{"formula": "α-cristobalite SiO2(101) with 4.9 single silanols per nm²", "case": "reaction B-O-H* + InMe3 → B-O-InMe2* + CH4 (next cycle's ligand exchange; following O-H* + BCl3 → O-BCl2* + HCl and then O-BCl2* + H2O → O-BCl(OH)* + HCl and then O-BCl(OH)* + H2O → O-B(OH)2* + HCl; the grafted B is bonded to one O of the surface), 1.63 nm² cell", "xc": "transition-state theory on RPBE//r²SCAN+rVV10", "remark": "r2SCAN+rVV10 missed its lab check on barriers", "decadic logarithm of the rate of passage over the barrier (s⁻¹ per empty site) starting from gas at 1 Torr and 100 °C": -9.5, "decadic logarithm of the rate of passage over the barrier (s⁻¹ per empty site) starting from gas at 1 Torr and 200 °C": -7.6, "decadic logarithm of the rate of passage over the barrier (s⁻¹ per empty site) starting from gas at 1 Torr and 300 °C": -6.3, "decadic logarithm of the rate of passage over the barrier (s⁻¹ per empty site) starting from gas at 1 Torr and 400 °C": -5.4}
{"formula": "clean Si(111)-2×2 with adatoms", "case": "reaction GeH3CH3(g) → GeH2CH3* + H* (dissociative adsorption; GeH2CH3 goes to the Si rest atom and H to the Si adatom) at an adatom and the nearest rest atom (bare Si and bare Si), 1.54 nm² cell", "xc": "transition-state theory on RPBE//r²SCAN+rVV10", "remark": "r2SCAN+rVV10 missed its lab check on barriers", "decadic logarithm of the rate per available site in 1/s, from the gas phase over the barrier, at 1 Torr and 400 °C": -5.0, "decadic logarithm of the rate per available site in 1/s, from the gas phase over the barrier, at 1 Torr and 600 °C": -3.4, "decadic logarithm of the rate per available site in 1/s, from the gas phase over the barrier, at 1 Torr and 800 °C": -2.2, "decadic logarithm of the rate per available site in 1/s, from the gas phase over the barrier, at 1 Torr and 1000 °C": -1.5}